Computed values

[r²SCAN on HSE06 geometries] alpha-quartz SiO₂, nitrogen–sulfur complex (NO–SO), q = 0, S = 1/2, approximately C1 symmetry: combined contribution of all nitrogen atoms to the net spin magnetisation = 0.73 electrons, combined contribution of all oxygen atoms to the net spin magnetisation = 0.08 electrons, combined contribution of all sulfur atoms to the net spin magnetisation = 0.18 electrons, combined contribution of all silicon atoms to the net spin magnetisation = 0.01 electrons
[PBEsol on HSE06 geometries] Si₂N₂O (space group #36), vanadium-on-silicon substitution, q = -2, S = 3/2, approximately C1 symmetry: combined contribution of all nitrogen atoms to the net spin magnetisation = 0.27 electrons, combined contribution of all oxygen atoms to the net spin magnetisation = 0.09 electrons, combined contribution of all silicon atoms to the net spin magnetisation = 0.16 electrons, combined contribution of all vanadium atoms to the net spin magnetisation = 2.47 electrons